DFT results

According to WC, Ru<sub>2</sub>Si (space group P6<sub>3</sub>/mmc) (remark: doubtful: it includes the strain energy of another functional's geometry) has an enthalpy of formation of -0.18 eV atom⁻¹.
According to AM05, Ca<sub>5</sub>SnTl<sub>4</sub> (space group P4/mmm) (remark: doubtful: it includes the strain energy of another functional's geometry) has an enthalpy of formation of -0.49 eV atom⁻¹.
According to r²SCAN, AgAu<sub>2</sub>Bi<sub>2</sub>In (space group P-4m2) has an enthalpy of formation of -0.03 eV atom⁻¹.
At the WC level, CaS<sub>4</sub>W (space group P2/c) (remark: doubtful: it includes the strain energy of another functional's geometry) shows an enthalpy of formation of -1.03 eV atom⁻¹.
According to PBEsol+D3(BJ), AgAuBr4 (space group C2/m) (remark: doubtful: it includes the strain energy of another functional's geometry) has an enthalpy of formation of -0.36 eV atom⁻¹.
According to MACE-MPA-0 (machine-learned potential), BrCl<sub>3</sub>GaNa (space group Cm) (Cm configuration, 44% heteroatomic pairs) (remark: doubtful: it relaxed to a cell whose proportions differ from the given one's by over 8%) has an enthalpy of formation of -1.46 eV atom⁻¹.
At the MS2 level, CrIr<sub>6</sub>W (space group P4/mmm) (remark: doubtful: it includes the strain energy of another functional's geometry) shows an enthalpy of formation of -0.28 eV atom⁻¹.
At the PET-MAD-S 1.6 (machine-learned potential) level, Cd<sub>2</sub>PSb<sub>3</sub>Si<sub>2</sub> (space group C2) shows an enthalpy of formation of -0.04 eV atom⁻¹.